{"formula": "interstitial B at the coincidence interface of tetragonal MoSi2(110) with β-Si3N4(0001)", "case": "area per solute 0.53 nm², supercell with 3:1 surface cells, rotation angle 29.9°, in-plane strains in Si3N4 of 3.1% and 2.8%", "xc": "RPBE", "remark": "the same calculation in r2SCAN missed its lab check; an idealized interface, with no sites tried inside the Si3N4; the fracture surfaces are metastable; includes a transfer of charge that parted faces wouldn't have", "ΔW_sep per solute atom (Rice-Wang), solute on the Si3N4 fracture surface, negative for embrittlement [eV]": 0.92}
{"formula": "interstitial nitrogen at the commensurate Ti(0001)/Al3Sc(111) interface", "case": "Γ = 1/0.87 atoms/nm², 1:4 interface supercell, twisted by 0°, Ti lattice strained -1.6% and -1.6%", "xc": "r2SCAN", "remark": "this method missed its lab check; an idealized interface, with no sites tried inside the Ti; a lower, rearranged form isn't counted; the conductor would break within itself first", "free-surface minus interface segregation energy per solute atom (Rice-Wang, negative = embrittling), with the solute on the Ti fracture surface [eV]": -0.61, "change in work of separation per unit area (solute on the Ti fracture surface) [J m⁻²]": -0.11}
{"formula": "F at the Σ5 (310)[001] symmetric tilt grain boundary in fcc Ir", "case": "one solute atom per 0.94 nm²", "xc": "PBEsol", "remark": "only its sign in r2SCAN was checked against measurements; a lower, rearranged form isn't counted", "change in ideal work of separation per segregant atom, Rice-Wang thermodynamic model, segregant at its most favourable site on either fracture surface (negative if embrittling) [eV]": -3.65}
{"formula": "sulfur at the Σ27 (115)[1-10] symmetric tilt boundary in face-centered cubic copper", "case": "solute coverage of one atom per 1.00 nm²", "xc": "r2SCAN", "remark": "only its sign was checked against measurements; the fracture surfaces are metastable", "change in ideal work of separation per segregant atom, Rice-Wang thermodynamic model, segregant at its most favourable site on either fracture surface (negative if embrittling) [eV]": -2.45, "Δ(2γ_int), solute at its most stable site on either fracture surface [J m⁻²]": -0.39}
{"formula": "interstitial H at the Σ5 (310)[001] symmetric tilt grain boundary in θ-CuAl2", "case": "one solute atom per 0.91 nm²", "xc": "RPBE", "remark": "not checked against measurements", "change in ideal work of separation per segregant atom, Rice-Wang thermodynamic model, segregant at its most favourable site on either fracture surface (negative if embrittling) [eV]": -0.65}
{"formula": "Ni substituting for Si at the Σ11 (113)[1-10] symmetric tilt grain boundary in fluorite CoSi2", "case": "one solute atom per 0.94 nm²", "xc": "PBEsol", "remark": "not checked against measurements; the fracture surfaces are metastable", "effect of solute on work of separation, per solute atom, Rice-Wang (positive = cohesion-enhancing, negative = embrittling), without solute rearrangement to other surface sites [eV]": 0.92}
{"formula": "grain-boundary Ru in bcc Mo, S3 (112)[1-10] symmetric tilt boundary", "case": "solute coverage of one atom per 0.73 nm²", "xc": "RPBE", "remark": "only its sign in r2SCAN was checked against measurements", "change in ideal work of separation per segregant atom, Rice-Wang thermodynamic model, segregant at its most favourable site on either fracture surface (negative if embrittling) [eV]": -0.32}
{"formula": "fluorine atom occupying an interstitial hole at the (011) twin grain boundary in MnP-type NiSi", "case": "solute coverage of one atom per 0.66 nm²", "xc": "RPBE", "remark": "not checked against measurements", "change in ideal work of separation per segregant atom, Rice-Wang thermodynamic model, segregant at its most favourable site on either fracture surface (negative if embrittling) [eV]": -4.70}
{"formula": "titanium at the (10-11)[1-210] symmetric tilt grain boundary in hcp ruthenium", "case": "solute coverage of one atom per 0.66 nm²", "xc": "RPBE", "remark": "only its sign in r2SCAN was checked against measurements", "effect of solute on work of separation, per solute atom, Rice-Wang (positive = cohesion-enhancing, negative = embrittling), without solute rearrangement to other surface sites [eV]": 0.07}
{"formula": "P at the Σ3 (111)[1-10] symmetric tilt grain boundary in bcc W", "case": "one solute atom per 0.70 nm²", "xc": "PBEsol", "remark": "only its sign in r2SCAN was checked against measurements", "change in ideal work of separation per segregant atom, Rice-Wang thermodynamic model, segregant at its most favourable site on either fracture surface (negative if embrittling) [eV]": -0.71}
{"formula": "Cl in place of Mo at the MoSi2(110) (tetragonal) / TiN(111) (Ti-terminated) coincidence interface", "case": "area per solute 0.71 nm², supercell with 4:9 surface cells, rotation angle 0.1°, in-plane strains in TiN of 0.9% and 0.6%", "xc": "PBEsol", "remark": "the same calculation in r2SCAN missed its lab check; an idealized interface, with no sites tried inside the TiN; the conductor would break within itself first", "ΔW_sep per solute atom (Rice-Wang), solute on the TiN fracture surface, negative for embrittlement [eV]": -4.99}
{"formula": "W at the coincidence interface of Ru(0001) with N-terminated wurtzite AlN(000-1)", "case": "one solute atom per 0.76 nm², matched at 4:3 surface cells, rotated by 30°, AlN strained by 0.5% and 0.5%", "xc": "PBEsol", "remark": "the same calculation in r2SCAN missed its lab check; an idealized interface, with no sites tried inside the AlN; includes a transfer of charge that parted faces wouldn't have", "ΔW_sep per solute atom (Rice-Wang), solute on the AlN fracture surface, negative for embrittlement [eV]": -1.69}
{"formula": "interstitially dissolved N at the [001] symmetric tilt Σ5 (310) boundary in CsCl-type RuAl", "case": "solute coverage of one atom per 0.84 nm²", "xc": "RPBE", "remark": "not checked against measurements", "change in ideal work of separation per segregant atom, Rice-Wang thermodynamic model, segregant at its most favourable site on either fracture surface (negative if embrittling) [eV]": -1.38}
{"formula": "H at the coincidence interface of Cu(111) with Ta-terminated rock-salt TaN(111)", "case": "one solute atom per 0.72 nm², matched at 13:9 surface cells, rotated by 13.9°, TaN strained by -2.3% and -2.3%", "xc": "RPBE", "remark": "the same calculation in r2SCAN missed its lab check; an idealized interface, with no sites tried inside the TaN; the partner has distorted; the conductor would break within itself first", "ΔW_sep per solute atom (Rice-Wang), solute on the TaN fracture surface, negative for embrittlement [eV]": -1.06}
{"formula": "H at the Cu(111)/Ta2N(0001) coincidence interface (trigonal Ta2N, Ta-terminated)", "case": "area per solute 0.72 nm², supercell with 13:9 surface cells, rotation angle 13.9°, in-plane strains in Ta2N of -1.2% and -1.2%", "xc": "r2SCAN", "remark": "this method missed its lab check; an idealized interface, with no sites tried inside the Ta2N; the conductor would break within itself first", "ΔW_sep per solute atom (Rice-Wang), solute on the Ta2N fracture surface, negative for embrittlement [eV]": -1.13, "areal change in work of separation caused by the solute (negative if embrittling), solute on the Ta2N fracture surface [J m⁻²]": -0.25}
{"formula": "S substituting for Si at the coincidence interface of tetragonal MoSi2(110) with Ta-terminated WC-type TaN(0001)", "case": "area per solute 0.71 nm², supercell with 4:9 surface cells, rotation angle 0.1°, in-plane strains in TaN of 2.8% and 2.5%", "xc": "PBEsol", "remark": "the same calculation in r2SCAN missed its lab check; an idealized interface, with no sites tried inside the TaN; the conductor would break within itself first", "ΔW_sep per solute atom (Rice-Wang), solute on the TaN fracture surface, negative for embrittlement [eV]": -3.04}